When H2(ads) → 2 H(ads) on Cp-covered Rh(111) (1.3 Cp nm⁻²) (slab cell with a surface area of 1.57 nm²) is calculated with r2SCAN+rVV10//rev-vdW-DF2 (remark: the same calculation in rev-vdW-DF2 missed its lab check on clean surfaces' barriers; the slab's lower magnetic state isn't used; the clean surface's cell may differ in width), the ΔΔE_TS (covered − clean, each vs. gas phase) is 0.05 eV.
When SiH(CH3)3* → Si(CH3)3* + H* on Ir(111) already carrying 11.6 × 10¹⁴ F adatoms/cm² (slab cell with a surface area of 1.03 nm²) is calculated with harmonic transition-state theory on optB88-vdW//rev-vdW-DF2 (remark: the same calculation in rev-vdW-DF2 missed its lab check on clean surfaces' barriers; an adsorbed state may be short-lived; may be too fast, as any rise to the separated fragments isn't counted), the base-10 logarithm of the forward reaction rate constant in s⁻¹ at 200 °C is 7.7, the base-10 logarithm of the forward reaction rate constant in s⁻¹ at 300 °C is 8.3 and the base-10 logarithm of the forward reaction rate constant in s⁻¹ at 400 °C is 8.7.
We ran optB88-vdW//rev-vdW-DF2 on the EtCp-covered Ru(0001) surface (1.3 ligands/nm²) with one H adatom added (slab cell with a surface area of 1.59 nm²) (remark: the same calculation in rev-vdW-DF2 missed its lab check on clean surfaces; the clean surface's cell may differ in width) and found that its shift in adsorption energy vs. the clean surface (positive if weaker) is 0.05 eV.
When antimony interstitial in amorphous Ti42C17N41 (initial guess: largest voids, structure relaxed, mean across sites) is calculated with r²SCAN (remark: not checked against measurements; a learned potential made the glass), the formation energy in the Sb-rich limit (bulk Sb reference) is 1.63 eV.
When the interstitially C-doped (2 -3 5)/(-1 0 -1) asymmetric GB (104°) in the MnP-type phase of NiSi (site 2 of 147, sorted from most to least stable with an ML potential, 0.79 solute atoms nm⁻²) is calculated with GGA-PBEsol (remark: not checked against measurements; may depend on the cell's size), the segregation energy (segregated site minus most favorable site in bulk NiSi) is -1.55 eV.
We ran ωB97M(2) with measured sublimation enthalpies and rev-vdW-DF2's formation energy of the solid on the reaction Ta((CH3)3CN)(N(CH3)2)3(g) + 3 Al(CH3)3(g) → Al3Ta(s) + CH3C(CH2)CH3(g) + 3 CH3NCH2(g) + 5/4 C2H4(g) + HCN(g) + 3/2 H2(g) + 11/2 CH4(g) (remark: the same calculation in ωB97M-V missed its lab check) and found that its ΔH_rxn(298 K) is 3.88 eV.
We ran r2SCAN-D4//ωB97X-D3(BJ) on dissociative ionization of gas-phase WCl5(NH2) by electron impact to give WCl4(NH2)⁺ + Cl + 2e⁻ (remark: not checked against measurements) and found that its thermochemical reaction threshold ΔE(0 K) is 10.28 eV.
We ran LAK on r2SCAN geometries on an O vacancy (charge +1; the missing O was bonded to 2 In and 1 Zn; nearest metals Zn at 1.8 Å, In at 2.2 Å, In at 2.3 Å, Zn at 3.2 Å and Zn at 3.3 Å) in amorphous ternary oxide containing indium and zinc in a mole ratio of 1 to 3 (remark: not checked against measurements; a learned potential made the glass; it may ionize in a larger cell; this form is never the stable one in HSE06) and found that its second-moment width √M_2 of the full In, Ga and H ESR hyperfine envelope is 380.1 mT, its root-mean-square width of the entire electron spin resonance spectrum arising from indium, gallium and hydrogen hyperfine interactions (neglecting the nucleus that broadens it most) is 22.0 mT and its spin PR (fraction of the ~150-atom supercell) is 0.053.